HSE06 predicts that a neutral S-on-Se antisite (site 2 of 4) in Ge6SSe4Te [P3m1] (36-atom cell) has a calculated maximum gap around the Fermi energy of 0.510 eV and a calculated E_LUMO − E_HOMO of 0.510 eV. HSE06 gives a carbon atom occupying a zinc lattice site in 2H-zinc monosulfide (substitution level 1/24) a calculated maximum gap around the Fermi energy of 1.587 eV and a calculated E_LUMO − E_HOMO of 1.305 eV. Measurements on undoped ZnS (2H, P63mc) find a band gap of 3.91 eV (2 K, gap at Gamma). HSE06 predicts that a selenium atom occupying a bromine lattice site (next to 2 K and 2 Sr) in orthorhombic KSrBr3 [No. 63] (substitution level 1/18) has a calculated maximum gap around the Fermi energy of 2.764 eV, a calculated E_LUMO − E_HOMO of 1.843 eV and a net magnetic moment of the simulation cell (spin only) of 1 μB. r2SCAN+rVV10 predicts that HPbSeBr [C2/m] has a calculated maximum gap around the Fermi energy of 1.986 eV and a calculated E_LUMO − E_HOMO of 1.986 eV.